Calculated properties

| compound | case | method | remark | result |
|---|---|---|---|---|
| the gas-phase dissociative electron attachment e⁻ + SnCl2(NMe2)2 → SnCl2(NMe2)⁻ + NMe2 | - | B2GP-PLYP-D3(BJ)//ωB97X-D3(BJ) | not checked against measurements | thermochemical threshold Eth(0 K) -0.95 eV |
| surface reaction NH(ads) → H(ads) + N(ads) on Si-terminated Mo₅Si₃(110) | - | r²SCAN+rVV10//rev-vdW-DF2 | not checked against measurements | ΔEr (each adsorbed species calculated separately) 0.24 eV |
| a-SiO₂ with OH coverage of 4.1 nm⁻² | Si atom (in C8H11O2Si; bonded to 2 O and C, and to O of the surface) of the adsorbed product of the step O-H* + SiPh(OMe)3 → O-SiPh(OMe)2* + MeOH, coverage 0.69 per nm² | r²SCAN+rVV10 | one small patch, and a learned potential made the glass; the surface is metastable, as it has a lower form; the product may have lower forms | distance from Si to its nearest bonded O neighbour 1.62 Å; Si-O bond length (max) 1.65 Å; d(Si–C) 1.83 Å; d(Si–O_surf) 1.65 Å; z coordinate relative to the highest non-hydrogen atom of the slab without adsorbate 0.7 Å |
| Mo-for-Hf substitution in a freestanding 1T-phase HfS₂ monolayer | - | rev-vdW-DF2 | not checked against measurements | formation energy when neutral (from bcc Mo and hcp Hf) 3.94 eV |